First-principles data

Crystal  System  Method  Remark  Shortest Ga(adsorbate)-O(surface) bond length [angstrom]  Maximum adsorption-induced Ga–C bond length change [angstrom]
GaMe3 adsorbed on AlN(0001), with OH on three in four of the top Al atoms and H2O on the rest  coverage 1.00 per nm², intact  r2SCAN+rVV10  the slab has an unscreened polarization field; the surface is metastable, as it has a lower form; a bond of the surface opens  2.16  0.030